[DFT (r2SCAN)] a-InGaZnO4, O atom (bonded to 2 In, 1 Ga and 1 Zn; 3.01 Å from the defect) at interstitial H (charge +1; as a hydroxyl; nearest metals Zn at 2.5 Å, Ga at 2.5 Å, In at 2.6 Å, Zn at 2.6 Å and In at 2.9 Å) (remark: not checked against measurements; a learned potential made the glass; includes a lasting rearrangement of the glass; without the cell's charged background, about 0.2 eV higher per unit of positive charge; with the core hole its sign may differ): ΔE_B(O 1s, initial state) with respect to the pristine-film O average = 0.30 eV, initial-state ΔBE(O 1s) vs. the same atom without the defect = -0.02 eV